Within r2SCAN+rVV10, the band of the wag of SiH2 bonded to two Si (mixed with the twist of SiH2 bonded to two Si; one mode per cell) at the reacting site after the step Si2H6(g) → Si2H5* + H* (at the two atoms of one dimer (bare Si and bare Si)) on clean, 2×1-reconstructed (001) face of silicon (2.4 nm² cell) (remark: the product may have lower forms) is found to have a harmonic wavenumber of 647 cm-1.